## tetragonal CaTiO<sub>3</sub> perovskite, p-type carriers
r²SCAN + spin-orbit coupling results
(PF/τ)_max (300 K): 30 ×10¹⁰ W/(m K² s)
(PF/τ)_max (600 K): 63 ×10¹⁰ W/(m K² s)
(PF/τ)_max (900 K): 82 ×10¹⁰ W/(m K² s)

## cotunnite HfO2 [Pnma]
DFT-r2SCAN results
specific heat c at room temperature: 0.270 J/g·K

## Cu<sub>2</sub>HgO<sub>4</sub> [I4<sub>1</sub>/a]
DFT-r2SCAN results
V/N: 11.1 A^3/atom

## HgGa4As4Se [R3m], at 600 K
r²SCAN+rVV10 results
κ<sub>L</sub>: 1.8 W/m·K
monoisotopic lattice thermal conductivity: 1.8 W/m·K
κ<sub>L</sub> at 100 nm grain size: 1.6 W/m·K
thermal diffusivity due to phonons: 1.0 mm²/s
isochoric heat capacity Cv: 1.73 MJ/(m³ K)
anharmonic phonon linewidth as a percentage of phonon frequency (weighted by heat capacity): 7.4